{"compound": "F⁻ attack cleaving the Si-O bond of Si(C₂H₅)(CH₃)₂-OSiH₃, a cluster model of a silylated oxide or low-k film, in water", "system": "explicit solvation by 3 further H2O, 1 mol dm⁻³ etchant, by an associative mechanism", "method": "ωB97M-V/SMD//B3LYP-D4", "remark": "this method missed its lab check", "Δ‡G at 25 °C (greatest increase from the reactants or any preceding local minimum) [kJ/mol]": 88.9, "log10 of the Eyring rate constant per bond (s⁻¹) at 25 °C and 1 M etchant": -2.8, "Eyring log(k2/M⁻¹ s⁻¹) per bond at 25 °C and infinite dilution": -2.8}
{"compound": "Si–N bond cleavage in Si(NH₂)₃-NH₂ (silicon nitride cluster model) via acid hydrolysis with aqueous H₃O⁺", "system": "no added explicit waters, c(etchant) = 1 mol dm⁻³, via an associative pathway", "method": "ωB97M-V/C-PCM//B3LYP-D4", "remark": "this method missed its lab check; with so few waters the barrier may be far off; ωB97M-V's Si-N barriers are far below those from measured etch rates", "Δ‡G at 25 °C (greatest increase from the reactants or any preceding local minimum) [kJ/mol]": 57.4, "log10 of the Eyring rate constant per bond (s⁻¹) at 25 °C and 1 M etchant": 2.7}
{"compound": "In-O bond breaking by HF₂⁻(aq) in In₂O₃ modeled as an In(OH)₂(H₂O)-OIn(OH)₂(H₂O) cluster", "system": "3 additional explicit water molecules, 1 M etchant, pathway in which the metal first binds the incoming group", "method": "PBE0-D3(BJ)/SMD//B3LYP-D4", "remark": "this method missed its lab check; the metal has fewer neighbors than in many solids, so may react far more easily than its film; the metal may hold too few waters; ωB97M-V's barriers on metals are below measured ones; forms with a further bridge, which can be much lower, were left out", "Δ‡G at 25 °C (greatest increase from the reactants or any preceding local minimum) [kJ/mol]": 36.7, "log10 of the Eyring rate constant per bond (s⁻¹) at 25 °C and 1 M etchant": 6.4}
{"compound": "H₃O⁺-assisted Si–O bond cleavage by H₃PO₄ in the low-k organosilicate cluster model Si(CH₃)₂(OH)-OSiH₃ in aqueous solution", "system": "3 more waters included explicitly, 1 mol dm⁻³ etchant with its components already associated, proceeds directly with no adduct", "method": "PBE0-D3(BJ)/SMD//B3LYP-D4", "remark": "this method missed its lab check", "Δ‡G at 25 °C (greatest increase from the reactants or any preceding local minimum) [kJ/mol]": 85.2, "log₁₀(k_TST/s⁻¹) per bond (25 °C, [preassociated etchant] = 1 M)": -2.1}
{"compound": "aqueous scission of the yttrium–oxygen bond in Y(OH)F(H₂O)-OY(OH)₂(H₂O) (a molecular model for Y₂O₃) by HF in the presence of H₃O⁺", "system": "extra explicit H2O: 3, etchant: 1 mol/L, preassociated, pathway: metal binds incoming ligand first", "method": "LC-ωPBE-D3(BJ)/SMD//B3LYP-D4", "remark": "this method missed its lab check; the metal has fewer neighbors than in many solids, so may react far more easily than its film; the metal may hold too few waters; ωB97M-V's barriers on metals are below measured ones; forms with a further bridge, which can be much lower, were left out", "Δ‡G at 25 °C (greatest increase from the reactants or any preceding local minimum) [kJ/mol]": 41.2, "log₁₀(k_TST/s⁻¹) per bond (25 °C, [preassociated etchant] = 1 M)": 5.6}